First-principles data

r²SCAN predicts that Cl at the Σ7 (111) twist grain boundary in fcc Cu (substituting for Cu, 2.58 solute atoms per nm²) (remark: the solute changed the boundary's structure) has a shortest Cl-Cu distance of 2.37 Å, a Bader charge of the Cl solute of -0.60 e and an expansion normal to the boundary, relative to the clean one of 0.10 Å.